{"compound": "InGaZnO₄ in the amorphous state", "system": "O atom (bonded to 3 In and 1 Ga; 2.75 Å from the defect) at an O vacancy holding one H (charge -1; as H on metal; the missing O was bonded to 3 In and 1 Ga; nearest metals In at 2.1 Å, In at 2.3 Å, Ga at 2.4 Å, In at 2.6 Å and Ga at 3.7 Å)", "method": "HSE06 on r2SCAN geometries", "remark": "such values missed their lab check; a learned potential made the glass; metals trap two of the electrons, and in HSE06 such forms are almost never as stable as charge +1", "¹⁷O QCC (C_Q) [MHz]": -2.67}